We ran PBEsol on tetragonal LiNa3Cl3Br (P4/mmm, No. 123) (remark: doubtful: the cell and its end members may not have kept one structure) and found that its ΔH_mix relative to Li4Cl3Br (Pm-3m) and Na4Cl3Br (Pm-3m) is 21.92 meV/atom.